First-principles data

- indium oxide (space group Pbcn, no. 60), V(In)⁰, In-rich: r2SCAN meta-GGA ΔEf 8.4 eV
- MnGaGe (space group P4/nmm, no. 129), V(Ga)⁰, Ga-rich: r2SCAN meta-GGA ΔEf 1.1 eV
- GaAl3N4 (space group P-43m), neutral Al vacancy, Al-rich: r2SCAN meta-GGA ΔEf 9.4 eV
- Co2Si (space group Pnma), neutral Co vacancy, site 4c at 0.17 0.25 0.56, Co-rich: r2SCAN meta-GGA ΔEf 1.2 eV
- Ca2MnCrO6 (space group P-1), neutral Ca vacancy, site 2i at 0.01 0.54 0.25, Ca-rich: r2SCAN+U ΔEf 8.7 eV
- CaTiN₂ (space group Pmmn, no. 59), V(N)⁰, 2b site (0.25, 0.75, 0.52), under N-rich conditions: r2SCAN meta-GGA ΔEf 2.8 eV
- La₅Si₂P₂ (space group Cmce, no. 64), V(P)⁰, P-rich: r2SCAN+rVV10 ΔEf 4.2 eV
- ScB12 (space group Fm-3m), neutral Sc vacancy, Sc-rich: r2SCAN meta-GGA ΔEf 5.1 eV
- Ba₄BiInO₈ (space group Cmmm, no. 65), V(Ba)⁰, 4j, frac. coords. 0 0.15 0.5, μ_Ba at the Ba-rich limit: r2SCAN meta-GGA ΔEf 8.2 eV
- ScRh₃B (space group Pm3̄m, no. 221), V(Sc)⁰, Sc-rich: r2SCAN meta-GGA ΔEf 5.7 eV
- CaMoB3 (space group P21/m), neutral B vacancy, site 2e at 0.57 0.25 0.03, B-rich: r2SCAN meta-GGA ΔEf 2.9 eV
- La₂RuRh₃Si₄ (space group P4̄m2, no. 115), V(Ru)⁰, Ru-rich: r2SCAN meta-GGA ΔEf 2.5 eV